How well do first-principles methods describe Np2O5 (P2/c)?

Density: calculated: r²SCAN+U 8.09 g/cm³ | measured: 8.18 g/cm³ (monoclinic)
Formation energy: calculated: r²SCAN+U -3.23 eV/atom | measured: -2162.7 kJ/mol, or -3.2021 eV/atom (formation enthalpy, single crystal, 298.15 K)